Simulation summary

We ran r²SCAN+rVV10 and r²SCAN on Ag2CdSiTeSe3 (space group Cm, #8) and found that its elastic stiffness constant C44 is 17.7 GPa, its elastic stiffness constant C55 is 14.9 GPa, its elastic stiffness constant C66 is 8.3 GPa, its elastic stiffness constant C15 is 3.0 GPa, its elastic stiffness constant C25 is 3.6 GPa and its elastic stiffness constant C35 is 4.7 GPa.
We ran r²SCAN+rVV10 and r²SCAN on CuGaSnSe4 (space group I-4, #82) and found that its elastic stiffness constant C11 is 61.6 GPa, its elastic stiffness constant C12 is 31.8 GPa, its elastic stiffness constant C13 is 33.1 GPa, its elastic stiffness constant C33 is 64.4 GPa, its elastic stiffness constant C44 is 32.2 GPa and its elastic stiffness constant C66 is 35.6 GPa.